DFT results

| Formula | Symmetry | Theory | Result |
|---|---|---|---|
| CaCo2O4 | I41/a | r2SCAN+U | effective hole mass parallel to the ab plane 5.3 m_0; mh* along c 5.5 m_0 |
| CsMoO2F3 | Imma | r2SCAN | a-axis hole effective mass 1.9 m_0; mh* along c 28 m_0 |
| KCe2Cl4F3 | Cmmm | r2SCAN+U | a-axis hole effective mass 32 m_0 |
| C20H16Cl2O4 | P-1 | r2SCAN+rVV10 | hole mass 10° off the a-axis 9.6 m_0; hole effective mass at 11° from the normal to the ac plane 22 m_0 |
| Sn(OH)Br | C2/m | r2SCAN+rVV10 | a-axis hole effective mass 0.37 m_0; hole effective mass mh* normal to the (001) plane 2.1 m_0; b-axis hole effective mass 4.0 m_0 |
| SrSn2Se3 | Immm | r2SCAN+rVV10 | b-axis hole effective mass 0.087 m_0; a-axis hole effective mass 0.30 m_0; mh* along c 0.34 m_0 |
| Sn3F8 (tritin octafluoride) | P21/c | r2SCAN+rVV10 | mh at 22° to the (001) plane normal 1.9 m_0; b-axis hole effective mass 4.0 m_0; hole mass 22° off the a-axis 9.6 m_0 |
| K2(H6TeO6)(SeO4) (potassium selenate tellurate) | C2/c | r2SCAN | hole mass 6° off the a-axis 14 m_0; mh at 6° to the (001) plane normal 22 m_0; b-axis hole effective mass 32 m_0 |
| Bi2O(PO4) | C2/c | r2SCAN | mh* at 4° from [101] 0.68 m_0; b-axis hole effective mass 2.6 m_0; effective mass of holes in the [10−1] direction 5.0 m_0 |
| Rb2BaThSe4 | P2/m | r2SCAN+rVV10 | b-axis hole effective mass 0.71 m_0; valence-band hole effective mass at an angle of 2° to the reciprocal axis a* 1.0 m_0; effective mass of holes at 2° to the c-axis 2.5 m_0 |
| Ca4SmO(BO3)3 (calcium samarium oxyborate) | Cm | r2SCAN | b-axis hole effective mass 2.1 m_0; mh* at 17° from [101] 2.6 m_0; mh* at 26° from [10−1] 12 m_0 |
| Na4FeIn3O8 | R-3m | r2SCAN+U | effective hole mass parallel to the ab plane 2.0 m_0; mh* along c 17 m_0 |
| Cs3TlHg2Br8 | P-3m1 | r2SCAN+rVV10 | effective hole mass parallel to the ab plane 1.1 m_0; mh* along c 2.9 m_0 |
| CsYAs2S7 | C2 | r2SCAN+rVV10 | mh* at 19° from [10−1] 2.3 m_0; effective mass of holes in the [101] direction 3.3 m_0; b-axis hole effective mass 3.3 m_0 |
| Cs2PuBr4Cl2 | C2/m | r2SCAN+rVV10 | a-axis hole effective mass 2.2 m_0; b-axis hole effective mass 6.5 m_0 |
| Rb2Pr2PaSe6 | C2/m | r2SCAN+rVV10 | a-axis hole effective mass 37 m_0 |
| double perovskite Pr2CoTiO6 | - | r2SCAN+U | mh at 9° to the (001) plane normal 3.3 m_0; b-axis hole effective mass 7.7 m_0; hole mass 9° off the a-axis 12 m_0 |
| BaAu2O4 | I41/a | r2SCAN | effective hole mass parallel to the ab plane 4.9 m_0; mh* along c 4.5 m_0 |
| HfZrIr2As2 | Pm | r2SCAN | b-axis hole effective mass 0.43 m_0; mh* at 7° from [101] 0.45 m_0; mh* at 17° from [10−1] 0.48 m_0 |
| ZnFeSnF6 | C2 | r2SCAN+U | mh* at 8° from [10−1] 21 m_0; b-axis hole effective mass 35 m_0 |
| C14H12ClNO2 | P-1 | r2SCAN+rVV10 | mh* at 7° from [11−1] 4.1 m_0; mh* at 25° from [111] 10 m_0 |
| Ruddlesden-Popper K3Mn2F7 | - | r2SCAN+U | effective hole mass parallel to the ab plane 28 m_0 |
| LiPN2 | P43212 | r2SCAN | effective hole mass parallel to the ab plane 1.1 m_0; mh* along c 1.2 m_0 |
| Na3GaRh2O6 | C2/m | r2SCAN | hole mass 2° off the a-axis 4.3 m_0; b-axis hole effective mass 4.6 m_0; mh at 2° to the (001) plane normal 31 m_0 |